First-principles data

formula, symmetry, case, experiment, functional, remark, result
rhombohedral ordered Zr0.5Ti0.5N (10-10), "R-3m, rhombohedral", 5.3 Å film, -, LDA, -, surface energy γ 3.17 J/m^2
monoclinic SnGeSb2Te5, "Cm, monoclinic", "chlorine substitutional on tellurium (site 2 of 5), 1 in 20", -, PET-OMat-S (machine-learned potential), -, ΔE_sub -1.17 eV
BaSrHfTiO6, F-43m, -, -, GGA-PBE, -, me* 0.67 m0
trigonal In3GaTeSe3, "P3m1, trigonal", "arsenic substitutional on selenium (site 3 of 3), 16.7% As", -, LDA, doubtful, total magnetic moment per cell 0.000 μB; highest spin magnetic moment among all atomic sites 0.000 μB
orthorhombic CdHgZnTe3 (010), "Imm2, orthorhombic", 4.6 Å film, -, GGA-PBE, -, CBM depth below vacuum 3.68 eV
InGaTe2, -, sheet, -, GGA-PBEsol, doubtful, CBM depth below vacuum 3.92 eV
tetragonal YTiSi, "P4/nmm, tetragonal", -, -, GGA-PBE, -, E_form -0.68 eV per atom
monoclinic CoGe (100), -, 11.4 Å film, -, GGA-PBEsol, -, electronic DOS in a window of about ±0.2 eV centered on the Fermi energy 0.727 states/eV per atom
hexagonal NbSiC2, "P63mc, hexagonal", "tantalum substitutional on niobium, 1 in 8", -, LDA, -, lattice constant a 3.163 Å; cell length c 10.96 Å; average of the 4 shortest interatomic distances from the doping site 2.050 Å; lattice volume change on a per-atom basis 0.051 %
GaAl3N4, Pm, "Si substituting for Al (site 3 of 3), 1 in 12", -, PET-OMat-S (machine-learned potential), -, ΔE_sub 1.25 eV
rock-salt InN, Fm-3m, "(110) surface, 6.6 Å film", -, r²SCAN, -, electron work function 4.53 eV
AlN, Fm-3m, "C substituting for N, 12.5% C", "undoped AlN (phase not stated): band gap 6.2 eV (extrapolated to 0 K, Varshni fit)", r²SCAN, "doubtful: the moment doesn't fit the electron count, so bands are partly filled on this k-mesh", calculated max. energy gap near EF 4.302 eV; calculated energy separation between the highest filled and lowest empty states 0.000 eV
trigonal Zn3SSe2 (11-20), "P3m1, trigonal", 6.0 Å film, -, GGA-PBE, -, calculated bandgap 2.07 eV
tetragonal CrMnTe2 (110), "P4/mmm, tetragonal", 8.6 Å film, -, GGA-PBE, -, electronic DOS in a window of about ±0.2 eV centered on the Fermi energy 0.512 states/eV per atom; spin polarization near the Fermi level 23.29 %; highest spin magnetic moment among all atomic sites 4.133 μB
cubic ordered ZnTe0.75S0.25, "P-43m, cubic", "copper substitutional on zinc, 25% Cu", -, LDA, -, calculated max. energy gap near EF 0.989 eV; calculated energy separation between the highest filled and lowest empty states 0.000 eV
tetragonal ordered InP0.8As0.2 (100), "I-4m2, tetragonal", 6.4 Å film, -, GGA-PBE, -, ionization energy 5.10 eV
trigonal Ga2AlP2As (11-20), "P3m1, trigonal", 3.9 Å film, -, r2SCAN+D3(BJ)-ATM, -, calculated minimum direct band gap 2.390 eV
hexagonal TlW6O18, "P6mm, hexagonal", -, -, GGA-PBEsol, -, lattice constant a 7.415 Å; cell length c 7.618 Å
tetragonal ordered Sc0.5In0.5N (110), "P4/mmm, tetragonal", 4.6 Å film, -, HSE, -, calculated bandgap 0.68 eV
orthorhombic TiTaSiGe (100), "Pmn21, orthorhombic", 3.5 Å film, -, revPBE, -, electronic DOS in a window of about ±0.2 eV centered on the Fermi energy 1.137 states/eV per atom
Cs2InAlBr2Cl4, I4/mmm, -, -, HSE, doubtful: it includes the strain energy of another functional's geometry, enthalpy of mixing ΔH_mix from the Fm-3m end members Cs2InAlBr6 and Cs2InAlCl6 0.992 meV atom⁻¹
orthorhombic Na3Ag2F5, "Immm, orthorhombic", -, -, vdW-DF, -, volume per atom 15.1 Å³ per atom
trigonal KAlGeO4, "P31c, trigonal", "silicon substitutional on aluminum, 25% Si", -, MS2, -, total magnetic moment per cell 1 μB; highest spin magnetic moment among all atomic sites 0.180 μB
GeSb2Se2Te2, R3m, -, -, rVV10, -, calculated minimum direct band gap 0.517 eV